DFT results

| crystal | system | theory | remark | lowest principal value of the defect elastic dipole, q = -4, Fermi energy at the valence-band maximum (expansion positive) [eV] | intermediate principal double-force moment of the defect (elastic dipole, positive = expansive), charge -4, Fermi level at the top of the valence band [eV] | largest principal value of the elastic dipole tensor in charge state -4 with the Fermi level at the VBM (positive for lattice expansion) [eV] |
|---|---|---|---|---|---|---|
| gallium nitride | vacancy-Be pair (v<sub>Ga</sub>–Be<sub>Ga</sub>), in the lowest form on its migration path | DFT (PBEsol) | the pair may not be bound; a rival form or path lies close; not checked against measurements | -5.5 | -5.0 | 4.3 |